Computed values

With r2SCAN+U, we obtain for NiGeO3 in R3c a V/N of 9.4 Å³/atom.

Calculations on ordered Ga0.5Al0.5P in P-4m2 with r2SCAN+rVV10 yield a V/N of 20.3 Å³/atom.

Experimentally, BeO (P63mc) has a formation enthalpy of -599 kJ/mol (298 K). Calculations on beta-beryllium monoxide with r2SCAN yield a formation energy of -2.96 eV atom⁻¹.

In the lab, Sr2Nb2O7 (Cmc21) shows a band gap of 3.9 eV (layered perovskite) and a density of 5.1 g/cm³ (X-ray density). With HSE06, we obtain for Sr2Nb2O7 (strontium pyroniobate) in Cmc21 a calculated direct band gap of 4.41 eV, a ρ of 5.15 g/cm³ and a decomposition energy (negative if stable) of -18 meV per atom.

Experimentally, NbSi2 (P6222) has a work function of 4.2 eV. Calculations on the (10-10) surface of C40 NbSi2 in P6222 with r2SCAN yield an electron work function of 3.95 eV.

With r2SCAN, we obtain for MoHfSi in Pnma a magnetization M of 0.00 μ_B/atom.

Calculations on RaCr2O6 in Cmcm (temperature: 300, mass of: Ra, mass: 137.3) with Boltzmann equation in r2SCAN+U, with Ra's mass set to 137.3 yield a mean relative phonon linewidth at 300 K (BTE, r2SCAN+U, one element's mass changed) of 2.58 %, an interband tunnelling share of the lattice thermal conductivity at 300 K (Boltzmann equation, r²SCAN+U, modified mass for one element) of 8.60 %, a proportion of heat-carrying phonon scattering caused by 4-phonon interactions at 300 K (Peierls-Boltzmann equation, r2SCAN with a Hubbard U correction, one element assigned a different mass) of 13.7 % and a phonon MFP at 50% κL accumulation at 300 K from the r2SCAN+U BTE with the atomic mass of one element modified of 4.9 nm.

Calculations on CuNbZr in P4/nmm with r2SCAN, from the Fermi surface yield an average plasma frequency of 5.09 eV.

Calculations on VTiP in Pnma with r2SCAN yield a V/N of 13.4 Å³/atom.

Calculations on CdAg2SiTe4 in I-42m (temperature: 300, bands: hse06, carriers: holes, doping: 19) with AMSET without the carriers' screening of phonons (r2SCAN's bands fitted to HSE06's, with spin-orbit coupling) yield a thermoelectric power from AMSET for 10¹⁹ holes/cm³ at 300 K of 221 μV/K, an AMSET power factor S²σ at optimal hole doping at 300 K of 9.1 μW/(cm K²), a p-type PF_max (AMSET, best axis, 300 K) of 9.6 μW/(cm K²), an AMSET p-type PF_best/PF_worst at 300 K and the optimal doping for the best axis of 1.1 and a peak p-type ZT at 300 K with an assumed lattice thermal conductivity of 0.19.

Calculations on Mo5Nb in Cmmm with r2SCAN yield a ratio of the second-largest to the largest principal plasma energy of 0.97, a flat-surface solar absorptance of 33 %, a visible light transmittance of a film 10 nm thick of 14 %, a negative of the ratio of the real to the imaginary part of the permittivity at 633 nm of 0.05, a reflectance R at λ = 633 nm of 61 % and a ΔR between polarizations at 633 nm of 0 points.

Calculations on WZrO4 in P2/c with HSE06, on the structure from r2SCAN+U yield an optical dielectric constant of 5.50.

With r2SCAN, we obtain for the (110) surface of Mg3Cu4Al2 in C2/m an electron work function of 4.22 eV.

With r2SCAN, we obtain for the (01-11) surface of CaMn2Bi2 in P-3m1 a surface formation energy of 0.68 J m⁻².

With r2SCAN, we obtain for hexagonal Laves phase Co2Mg a width of the hyperbolic energy window of 0.00 eV, a chroma of 2, a lightness in CIE L*a*b* colour space of 83, a redness (a*) of 0.00, a CIE 1976 colour parameter b* of -2 and a smallest principal plasma frequency ħω_p of 6.01 eV.

With LDA, we obtain for Rh3P2 in P-4m2 a V/N of 13.4 Å³/atom.